Ba2CuOsO6 (I4/mmm, #139) was studied in r2SCAN, where its nearest-neighbour bond length d(Os–O) equals 1.90 Å, its nearest-neighbour bond length d(Cu–O) equals 2.01 Å and its nearest-neighbour bond length d(Ba–O) equals 2.80 Å.